Calculated properties

PBEsol ΔSCF on r²SCAN+rVV10 geometries gives a C atom (in C4F6; bonded to 2 C and F) of reacted hexafluorobutadiene (turned into C5H3F6 (with CH3 from the slab, on Si)) on (101) face of alpha-cristobalite (SiO2) bearing 4.9 silicon-bonded CH3 groups per square nanometer (0.61 nm⁻² coverage) (remark: its lab check passed, but had no case like this; other products may be lower) a core-level C 1s binding energy (from the vacuum level of the adsorbate-free surface, calibrated to one measured line) of 292.51 eV. DFT (PBEsol) gives phosphorus at the silicon position in B20 cobalt monosilicide in #198 (remark: a doubtful electronic state; not checked against measurements) a change in formation energy at a hydrostatic volume change of -1.5% of -19 meV, a change in formation energy at a hydrostatic volume change of +1.5% of 18 meV, a change in formation energy at -2% biaxial strain in the (001) plane of -42 meV, a change in formation energy at +2% biaxial strain in the (001) plane of 17 meV, a change in formation energy at -1% strain under uniaxial stress along [100] of -7 meV and a change in formation energy at +1% strain under uniaxial stress along [100] of 4 meV. PBEsol (partly with r²SCAN force constants) + T-matrix and Boltzmann transport gives silicon at the phosphorus position in ZB indium phosphide (defects of charge -1 at 1 × 10²⁰ cm⁻³, no scattering by free electrons or holes) (remark: the same calculation in r2SCAN missed its lab check on dopants that give free carriers; the defect's scattering is probably a little low; the change in the bonds probably reaches beyond the atoms calculated) a mean phonon-defect scattering rate from the force-constant change alone (0.5 THz) of 0.0077 ns⁻¹, a mean phonon-defect scattering rate from the force-constant change alone (1 THz) of 0.22 ns⁻¹, a mean phonon-defect scattering rate from the force-constant change alone (1.5 THz) of 7.9 ns⁻¹, a mean phonon-defect scattering rate from the force-constant change alone (2 THz) of 24 ns⁻¹ and a mean phonon-defect scattering rate from the force-constant change alone (3 THz) of 1.1 ns⁻¹. dielectric-dependent range-separated hybrid r²SCAN predicts that Se on S's site in free-standing monolayer 1T-HfS2 (remark: a charge is only barely stable) has a most stable charge with Fermi level in mid gap of 0.00 e, a highest stable charge of 2 e and a lowest stable charge of 0.00 e. harmonic transition-state theory on rev-vdW-DF2 predicts that the reaction RhCp(CO)2* → RhCp(CO)* + CO* on Rh(111) precovered with 5.7 NH per nm² (lateral cell area: 1.57 nm²) (remark: this method missed its lab check on clean surfaces' barriers; may be too fast, as any rise to the separated fragments isn't counted) has a log10 of the forward rate constant in s⁻¹ (200 °C) of 9.9, a log10 of the forward rate constant in s⁻¹ (300 °C) of 10.5, a log10 of the forward rate constant in s⁻¹ (400 °C) of 10.9 and a log10 of the reaction probability per collision from the gas (300 °C, if the layer doesn't block it) of 0.0. RPBE gives P substituting for Ni at the Σ3 (111)[1-10] symmetric tilt grain boundary in CsCl-type NiAl (1.76 solute atoms per nm²) (remark: not checked against measurements) a segregation energy from the same sort of site in bulk NiAl (negative if bound) (most stable site) of -1.26 eV. r²SCAN+rVV10//rev-vdW-DF2 gives Si(CH3)2(CHCH2)* dissociation into Si(CH3)2* and CH2CH* on the Al-terminated θ-CuAl2(001) surface (remark: the same calculation in rev-vdW-DF2 missed its lab check) an activation barrier from the adsorbed reactant of 0.87 eV. HSE06 on r²SCAN geometries gives an O atom (bonded to 2 In, 1 Ga and 1 Zn; 3.82 Å from the defect) at an O vacancy (charge 0; the missing O was bonded to 2 In, 1 Ga and 1 Zn; nearest metals In at 2.1 Å, Zn at 2.2 Å, In at 2.3 Å, Ga at 2.4 Å and Zn at 3.3 Å) in non-crystalline InGaZnO4 (remark: such values missed their lab check; a learned potential made the glass) a quadrupole coupling C_Q of ¹⁷O of 1.66 MHz. r2SCAN meta-GGA gives Al at the coincidence heterointerface of Rh(111) on Si-terminated 3C-SiC(111) (one impurity atom per 0.75 nm², near-coincidence match of 4:3 surface cells, in-plane rotation 30°, misfit accommodated by straining SiC 0.7% and 0.7%) (remark: this method missed its lab check; an idealized interface, with no sites tried inside the SiC; the conductor would break within itself first; includes a transfer of charge that parted faces wouldn't have) a Rice-Wang change in the work of separation per solute atom (negative if embrittling) (solute on the SiC fracture surface) of 0.83 eV and a change in the work of separation per area (solute on the SiC fracture surface) of 0.18 J/m². HISS + one-dimensional multiphonon theory with HSE06 coupling predicts that As on N's site in beta-Si3N4 in P63/m (on the N site with 3 Si neighbours at a mean 1.73 Å, net spin 1 μB at charge +1 and 0 μB at charge 0, in a metastable form at charge 0) (remark: one charge is never the lowest (negative U); other routes probably dominate; such values missed their lab check badly, and real capture can be far faster) has a direct multiphonon capture cross-section at 300 K (hole capture at charge 0) of 1.3e-22 cm². ωB97M-V//ωB97X-D3(BJ) gives the gas-phase dissociation NsBu2⁺ (rearranged) → CH3CH2CHNCH(CH3)CH2CH3 + CH3⁺ (parent molecule: di-sec-butylaminyl radical) (remark: not checked against measurements) a dissociation energy at 0 K of 6.06 eV. ωB97M-V/SMD//B3LYP-D4 with 12 explicit outer waters plus a DLPNO-CCSD(T) correction found without them gives the aqueous equilibrium [Zn(H2O)6]²⁺ + C3H5O3⁻ ⇌ [Zn(C3H5O3)(H2O)5]⁺ + H2O (ligand, in any protonation state: L-lactate) (remark: the same calculation in ωB97M-V/SMD missed its lab check; the method's mean absolute error on like measurements is 2.3 log units) a log10 of the binding constant at 25 °C of 4.3. rev-vdW-DF2//r²SCAN+rVV10 gives the reaction CoCp(CO)2 → Co(CO)2* + C5H5* (CoCp(CO)2 = dicarbonyl(cyclopentadienyl)cobalt) on bare TiN(100) slab (slab cell with a surface area of 1.16 nm²) (remark: r2SCAN+rVV10 missed its lab check on barriers; a higher saddle may lie on the way; a lower path may exist; the adsorbed molecule has a nearly broken bond; the saddle may be that of another motion) an activation barrier (from the adsorbed state) of 1.24 eV. HSE06 hybrid DFT predicts that vacancy-mediated selenium diffusion on the silicon sublattice in 4H-silicon carbide (path: the lowest for long-range travel within one plane, charge +1) (remark: not checked against measurements) has a migration barrier of 6.56 eV. scalar-relativistic Hartree-Fock predicts that the Kr + W system (two neutral atoms in free space) (most stable electronic state found, E = 0 for the dissociated atoms) (remark: not checked against measurements; lacks spin-orbit coupling, which matters here) has an interaction energy (1.8 Å apart) of 11.51 eV, an interaction energy (2 Å apart) of 5.764 eV, an interaction energy (2.2 Å apart) of 2.982 eV, an interaction energy (2.4 Å apart) of 1.641 eV, an interaction energy (2.6 Å apart) of 0.970 eV and an interaction energy (2.8 Å apart) of 0.608 eV. r²SCAN+rVV10 gives SiHCl3 adsorbed on bare Si0.5Ge0.5(100), with buckled dimers (p(2×2)) (1.22 nm² cell) (remark: one random arrangement of the alloy) a change in the cell's dipole moment on adsorption (positive if its positive end points outward) of 0.06 e Å, a zero-point correction to the adsorption energy of 0.01 eV and a harmonic entropy of adsorption (250 °C, 1 bar) of -151 J/(mol K). harmonic transition-state theory on optB88-vdW//rev-vdW-DF2 gives the reaction SiO* → O* + Si* on Ru(0001) (remark: the same calculation in rev-vdW-DF2 missed its lab check on barriers) a log10 of the forward rate constant in s⁻¹ (200 °C) of 6.6, a log10 of the forward rate constant in s⁻¹ (300 °C) of 7.7, a log10 of the forward rate constant in s⁻¹ (400 °C) of 8.5, a log10 of the backward rate constant in s⁻¹ (300 °C, per site at unit coverages) of 5.0 and a log10 of the reaction probability per collision from the gas (300 °C) of 0.0. LAK + Boltzmann transport with a constant relaxation time predicts that IrScGe in #62 (geometry optimized at the r²SCAN level, axis convention b < a < c) (remark: the same calculation in r2SCAN missed its lab check on Hall coefficients for a constant mean free path; the mean Hall coefficient's sign depends on the scattering that is assumed) has an ordinary weak-field Hall coefficient at 295 K (negative if electron-like) (field along a) of 23.3 ×10⁻¹⁰ m³/C, an ordinary weak-field Hall coefficient at 295 K (negative if electron-like) (field along b) of 8.36 ×10⁻¹⁰ m³/C, an ordinary weak-field Hall coefficient at 295 K (negative if electron-like) (field along c) of -8.46 ×10⁻¹⁰ m³/C and an ordinary weak-field Hall coefficient at 295 K (negative if electron-like) (averaged over directions) of 7.72 ×10⁻¹⁰ m³/C. B3LYP-D4/C-PCM with 12 explicit outer waters predicts that [Fe(C2H4O7P2)(H2O)4]²⁻(aq) (octahedral, quintet, ligand bound by 2 phosphoryl O, protonated at alcohol O; ligand, in any protonation state: 1-hydroxyethane-1,1-diphosphonate) has a mean bond length from Fe to the ligand's phosphoryl O of 2.083 Å, a mean bond length from Fe to water of 2.224 Å, a number of hydrogen bonds donated to the outer waters of 5 and a number of hydrogen bonds accepted from the outer waters of 12. r2SCAN meta-GGA predicts that (0001) cleavage of tungsten carbide in #187 (WC prototype, cleavage through the 1.42 Å interlayer gap, complementary C and W terminations) has a traction (at a rigid opening of 0.15 Å) of 52.8 GPa, a traction (at a rigid opening of 0.3 Å) of 83.0 GPa, a traction (at a rigid opening of 0.45 Å) of 96.6 GPa, a traction (at a rigid opening of 0.55 Å) of 98.8 GPa, a traction (at a rigid opening of 0.6 Å) of 98.2 GPa and a traction (at a rigid opening of 0.8 Å) of 88.7 GPa. vdW-DF2 gives GaCl3/Co(0001), clean surface (coverage 1.19 per nm², reacted: split into GaCl (on Co) and 2 × Cl (on Co), 2 Ga-Cl bonds opened) (remark: the same calculation in r2SCAN+rVV10 missed its lab check; counts from the monomer, though the vapour can be largely dimers; other products may be lower) a reactive adsorption energy from the gas (negative if exothermic) of -2.35 eV. r²SCAN with an RPA correction predicts that the coherent twin interface on the (111) plane in boron nitride in #216 (twinned by rotation, polarity preserved) (remark: not checked against measurements) has a fault energy of 99.1 mJ/m². r2SCAN meta-GGA predicts that a single interstitial Al atom in a-HfO2 (energetically preferred site of each cell, arithmetic mean over cells) (remark: not checked against measurements; a learned potential made the glass; charge or spin leaves the guest in some cells; a charge between them is left out, as it didn't stay on the guest) has a transition level above valence band (+3/+1) of 3.36 eV. HSE06-D3(BJ)//r²SCAN+rVV10 predicts that the reaction O-H* + CoCp2 → O-Co(C5H5)* + CpH (CoCp2 = bis(cyclopentadienyl)cobalt) on Cu2O(100) with 5.6 bridging OH per nm² (a model of copper's native oxide) (1.43 nm² cell) (remark: r2SCAN+rVV10 missed its lab check on barriers; a spin crossing wasn't calculated; its electronic state is in doubt) has an activation barrier (from the adsorbed state) of 1.39 eV and a transition-state energy (relative to the separated reactants) of 0.55 eV. DFT (PBEsol) predicts that Rh3Te2 in Cmcm (r2SCAN structure, axes a < c < b) has a ballistic conductance per area (across the (001) plane) of 0.364 ×10¹⁵ S/m², a ballistic conductance per area (across the (100) plane) of 0.630 ×10¹⁵ S/m², a ballistic conductance per area (across the (010) plane) of 0.365 ×10¹⁵ S/m², a ballistic conductance per area (across the (110) plane) of 0.610 ×10¹⁵ S/m², a ballistic conductance per area (across the (101) plane) of 0.581 ×10¹⁵ S/m² and a ballistic conductance per area (across the (011) plane) of 0.360 ×10¹⁵ S/m². PBE0-D3(BJ)//ωB97X-D3(BJ) predicts that gaseous GaCl3(AsH3) (name: (arsine)trichlorogallium) (remark: not checked against measurements; DFT may falsely share the charge between the ion's pieces) has an adiabatic ionization energy (the cation is in loosely held pieces) of 9.55 eV. r²SCAN+rVV10 gives Ge-substituted Pca2₁ Hf0.5Zr0.5O2, 6.25% of cation sites (unstressed, one Hf15Zr15Ge2O64 SQS, uniform polarization inversion, SA-type oxygen displacement across the cation planes, Pbcm structure on the path) (remark: this method missed its lab check; real films switch at far lower fields) an intrinsic coercive field from the path's steepest slope (forward) of 17.8 MV/cm and an intrinsic coercive field from the path's steepest slope (backward) of 18.0 MV/cm. r²SCAN+rVV10 gives SiMe3(OH) adsorbed on Si(100)-(2×1), with one Cl on each dimer atom (molecular adsorption, coverage 0.85 nm⁻²) a shortest nonbonded distance from adsorbate H to surface Cl of 2.76 Å. ωB97M-V//ωB97X-D3(BJ) predicts that the gas-phase dissociation P(OEt)2⁺ → P(OEt)⁺ + OEt (remark: not checked against measurements; a structure keeps a stray imaginary mode) has a dissociation energy at 0 K of 5.06 eV. PBE0-D3(BJ) predicts that gaseous Al(dmap)Cl2 (dmap: 1-dimethylamino-2-propoxide) has a dipole moment of 6.64 D, a HOMO energy of -7.70 eV, a computed HOMO-LUMO gap of 7.18 eV, a zero-point energy of 467.2 kJ/mol and a standard entropy at 298 K of 458 J/(mol K). ωB97M-V//r²SCAN+rVV10 predicts that SiCl4 adsorbed on bare GaAs(110) (coverage 0.74 per nm², reacted: split into SiCl3 (on As) and Cl (on Ga), 1 Si-Cl bond opened) (remark: the same calculation in r2SCAN+rVV10 missed its lab check; other products may be lower) has a reactive adsorption energy from the gas (negative if exothermic) of -1.36 eV. transition-state theory with Eckart tunneling on PW6B95-D3(BJ)//ωB97X-D3(BJ) gives the addition reaction MoO2Br2 + Si2H6 → MoO(SiH3O)(SiH3)Br2 in the gas phase (remark: not checked against measurements; may be far slower at low pressure) a log10 of the rate constant in cm³ molecule⁻¹ s⁻¹ (100 °C, high-pressure limit) of -32.4, a log10 of the rate constant in cm³ molecule⁻¹ s⁻¹ (200 °C, high-pressure limit) of -28.8, a log10 of the rate constant in cm³ molecule⁻¹ s⁻¹ (300 °C, high-pressure limit) of -26.4 and a log10 of the rate constant in cm³ molecule⁻¹ s⁻¹ (400 °C, high-pressure limit) of -24.7.